Simulation summary

*AlHCl → *AlH + *Cl over Ru(0001)
functional: harmonic transition-state theory on RPBE//rev-vdW-DF2
200 °C forward rate constant, log10(k/s⁻¹): 0.8
300 °C forward rate constant, log10(k/s⁻¹): 2.7
400 °C forward rate constant, log10(k/s⁻¹): 4.1
common logarithm of the rate constant of the back reaction in s⁻¹ per site, at 300 °C and unit coverages: 9.7